crystal, symmetry, case, functional, remark, result, lab value
cubic CdZnS₂, "F-43m, No. 216", -, r2SCAN, -, formation energy -0.9 eV/atom, -
orthorhombic NaInS₂, "Pna2₁, No. 33", -, r2SCAN, -, minimum optical phonon frequency ω_min at the Γ point (imaginary modes negative) 51.13 1/cm; mean electronic dielectric constant ε_∞ 4.123; long-wavelength index of refraction (isotropic average) 2.031, -
monoclinic TiTa₃Nb₂C₃, "Cm, No. 8", +2% biaxial strain parallel to (001), r2SCAN, -, maximum distance from Ta to its first-shell neighbors 2.227 Å; relative change in the (001) interplanar spacing -1.302 %, -
rock-salt barium sulphide, -, +1% strain applied along the [001] axis, PBEsol, -, ε_s 15, unstrained BaS (Fm-3m): static permittivity = 11.3
orthorhombic CoNi₂Si₆, "Immm, No. 71", -1% strain applied along the [010] axis, r2SCAN, -, cell volume per atom 13 Å3/atom, -
tetragonal Co₂GeSi, "P4/mmm, No. 123", -, PBEsol, -, cell volume per atom 11 Å3/atom, -
rhombohedral Li₄NCl, "R-3m, No. 166", -3% biaxial strain parallel to (0001), PBE, -, E(ε) − E(0) 8.528 meV atom⁻¹; half-trace of the in-plane stress tensor (compression negative) -3.772 GPa, -
Zr3Si3N8, R3, -, PET-OMat-S+D3(BJ) (machine-learned potential), -, cell volume per atom 12 Å3/atom, -
tetragonal PbZnTe₂, "P-4m2, No. 115", -, PBE, -, formation energy -0.3 eV/atom, -
lonsdaleite (C), P63/mmc, "+2% biaxial strain in the (0001) plane, other dimensions held", PBEsol, without LO-TO splitting, maximum zone-center phonon frequency (no LO-TO splitting) 1267 1/cm, "unstrained C (diamond, Fd-3m): highest zone-centre phonon = 1332 cm⁻¹ (single crystal, T2g, Raman)"
orthorhombic CaCo₂CO, "Fmmm, No. 69", under an applied pressure of 4 GPa, PBE, -, maximum distance from Ca to its first-shell neighbors 3.002 Å; volume change -6.273 %, -
Cu2Co2PAs, P4mm, -, PET-OMat-S (machine-learned potential), -, minimum optical phonon frequency ω_min at the Γ point (imaginary modes negative) 62.43 1/cm, -